{"formula": "trigonal Ba₂SeH₂", "sg": "P3̄m1, trigonal", "case": "pressure: 8 GPa", "xc": "LDA", "calculated E_gap [eV]": 1.40}
{"formula": "LaPdAg2", "sg": "R3m", "xc": "SevenNet-l3i5 (machine-learned potential)", "B_0 [GPa]": 76}
{"formula": "trigonal BaMgCu₂Al₂", "sg": "P3̄m1, trigonal", "xc": "PET-MAD-S 1.6 (machine-learned potential)", "minimum optical phonon frequency ω_min at the Γ point (imaginary modes negative) [cm-1]": 73.08}
{"formula": "trigonal SrCoO₆Br", "sg": "P312, trigonal", "xc": "PBEsol", "remark": "doubtful", "static k value": 13.1}
{"formula": "SnCd5Se5Te", "sg": "P3m1", "xc": "PET-OMat-S (machine-learned potential)", "minimum optical phonon frequency ω_min at the Γ point (imaginary modes negative) [cm-1]": -31.30}
{"formula": "anti-Ruddlesden–Popper Ca₄As₂O", "xc": "PBEsol+D3(BJ)", "cell volume per atom [Å^3/atom]": 21.3}
{"formula": "tetragonal La₂NiGaC", "sg": "P4/mmm, tetragonal", "xc": "PBEsol", "near-Fermi-level density of states (DOS, window half-width ≈ 0.2 eV) [states/eV per atom]": 0.880, "modulus of rigidity (Hill average) [GPa]": 37.52, "Hill Young's modulus E_H [GPa]": 98.70, "second-order elastic constant C11 [GPa]": 152.1, "second-order elastic constant C12 [GPa]": 43.00, "second-order elastic constant C13 [GPa]": 47.53}
{"formula": "tetragonal Ta₂V₂WMn", "sg": "P4mm, tetragonal", "xc": "PET-OMat-S (machine-learned potential)", "B_0 [GPa]": 210}
{"formula": "monoclinic W₂TaVC₂", "sg": "Cm, monoclinic", "xc": "PBEsol", "ρ(300 K) [μΩ-cm]": 22.3}
{"formula": "rhombohedral ordered AlP₀.₅Sb₀.₅", "sg": "R3m, rhombohedral", "case": "under uniaxial strain of +2.25% in the [0001] direction, other dimensions fixed", "xc": "MACE-MPA-0 (machine-learned potential)", "minimum optical phonon frequency ω_min at the Γ point (imaginary modes negative) [cm-1]": 48.52}
{"formula": "tetragonal YAg₂Zn₂", "sg": "I4/mmm, tetragonal", "case": "(110)-plane biaxial strain: +1.2%", "xc": "WC", "cell volume per atom [Å^3/atom]": 19.0}
{"formula": "hexagonal AlB₂", "sg": "P6/mmm, hexagonal", "xc": "PBEsol", "near-Fermi-level density of states (DOS, window half-width ≈ 0.4 eV) [states/eV per atom]": 0.125, "directionally averaged bare plasma frequency [eV]": 9.069, "intraband plasma energy for polarisation parallel to the basal plane [eV]": 8.408, "unscreened plasma frequency along c [eV]": 10.26, "product of resistivity and electron mean free path, averaged over directions [10⁻¹⁶ Ω m²]": 8.946, "basal-plane ρλ [10⁻¹⁶ Ω m²]": 10.69}